Computed values

Q: What does TM give for CsRbK2BeAs2 in R3m?
A: The average volume per atom is 37 A^3/atom.

Task: estimate the HSE06 hybrid DFT result for BaMnZnF6 in P312.
Answer: average volume per atom 16 A^3/atom

Task: estimate the r2SCAN meta-GGA result for Sr2RuZnO6 in C2/m.
Answer: average volume per atom 12 A^3/atom

Q: What does SevenNet-0 (machine-learned potential) give for In2Pd3Zn in P4/mmm?
A: The average volume per atom is 17 A^3/atom.

Task: estimate the PET-OMAD-S (machine-learned potential) result for half-Heusler TaPtGa (-1% uniaxial deformation along [110]).
Answer: average volume per atom 18 A^3/atom

Q: What does HSEsol give for TiAu5 in Cmmm (at 10 GPa)?
A: The average volume per atom is 16 A^3/atom.

Q: What does AM05 give for LaInGa in P3m1?
A: The average volume per atom is 26 A^3/atom.

Q: What does HSE06 hybrid DFT give for LaNiAl4Ge2 in R-3m ((0001) biaxial strain, ε = +1%)?
A: The average volume per atom is 20 A^3/atom.